AlN (aluminum nitride), Ca_Al center
functional: r²SCAN
nearest-neighbour distance d_NN of Ca (neighbour: N), charge 0: 2.18 Å
Ca dopant offset from the lattice site at q = 0: 0.14 Å
nearest-neighbour distance d_NN of Ca (neighbour: N), charge -1: 2.20 Å
Ca dopant offset from the lattice site at q = -1: 0.04 Å

amorphous In-Ga-Zn oxide (In:Ga:Zn = 1:2:1), Zn atom (bonded to 5 O; 3.79 Å from the defect) at an O vacancy holding one H (charge -1; as H on metal; the missing O was bonded to 3 In and 1 Ga; nearest metals Ga at 2.3 Å, In at 2.3 Å, In at 2.4 Å, In at 2.5 Å and Zn at 3.1 Å)
functional: LAK on r²SCAN geometries
remark: such values missed their lab check; a learned potential made the glass; it may ionize in a larger cell; metals trap two of the electrons, and in HSE06 such forms are almost never as stable as charge +1; includes a lasting rearrangement of the glass
⁶⁷Zn NQCC (C_Q): 22.2 MHz

adsorbed Co monomer at a type-B step (triangular microfacet) on Al(111)
functional: RPBE
remark: the same calculation in r2SCAN+rVV10 missed its lab check on barriers; the adatom is metastable, as it's lower once it enters or rearranges the surface; it may sink or react before it hops
migration barrier on the upper terrace, by hopping: 0.223 eV
diffusion barrier for hopping along the lower step edge: 0.639 eV
hopping barrier for interlayer transport down the step, measured from the upper-edge site: 0.492 eV
Ehrlich–Schwöbel barrier via hopping (saddle-point energy at the step minus that on the terrace): 0.270 eV
interlayer diffusion barrier by the exchange (push-out) mechanism, from the upper step edge: 0.132 eV
excess energy of the exchange-descent transition state over the terrace-diffusion transition state: -0.091 eV

the aqueous conversion of [Ti(C2H7O7P2)(OH)(H2O)3]²⁺ (octahedral, singlet, ligand bound by 2 phosphoryl O, protonated at alcohol O and phosphoryl O ×3) to [Ti(C2H7O7P2)(OH)(H2O)4]²⁺ (pentagonal bipyramidal, singlet, ligand bound by 2 phosphoryl O, protonated at alcohol O and phosphoryl O ×3), balanced by liquid water; ligand, in any protonation state: 1-hydroxyethane-1,1-diphosphonate
functional: ωB97M-V/SMD//B3LYP-D4 with 12 explicit outer waters and a learned potential's vibrations
remark: not checked against measurements; unsure by about 10 kJ/mol
change in standard Gibbs free energy at 25 °C: 53.0 kJ/mol

TiSi2 (titanium disilicide) (Cmcm), substitutional Ni (Ni_Ti) in the off-centre configuration
functional: PBEsol
remark: not checked against measurements
formation energy above that of the most favorable Ni site, at the Ti-rich extreme where the formation energy of a native defect falls to zero: 3.42 eV
formation energy above that of the most favorable Ni site, at the Si-rich extreme where the formation energy of a native defect falls to zero: 0.00 eV
relative formation energy of Ni (most stable site = 0) at chemical potentials midway between the two limits: 1.53 eV

M-phase (P21/c) HfO2 (110) film with 8 layers of metal ions and vacuum on both sides, at +3% biaxial strain, bare
functional: r²SCAN+rVV10
remark: not checked against measurements
⟨d_bond⟩ in cation layer 1 from the surface (both faces averaged): 2.078 Å
⟨d_bond⟩ in cation layer 2 from the surface (both faces averaged): 2.134 Å
⟨d_bond⟩ in cation layer 3 from the surface (both faces averaged): 2.129 Å
⟨d_bond⟩ in cation layer 4 from the surface (both faces averaged): 2.140 Å

bare W(110) surface, reaction Ta(NMe2)5 → C10H29N5Ta* + H* (by C-H scission; Ta(NMe2)5 = pentakis(dimethylamido)tantalum), 1.13 nm² cell
functional: optB88-vdW//r²SCAN+rVV10
remark: not checked against measurements
reaction energy to the adsorbed products relative to the separated reactants (annealed surface): -2.73 eV

AlH on the Al/Co-terminated (110) surface of CoAl
functional: RPBE//rev-vdW-DF2
remark: the same calculation in rev-vdW-DF2 missed its lab check
formation energy relative to Al(s) and H2(g): -0.86 eV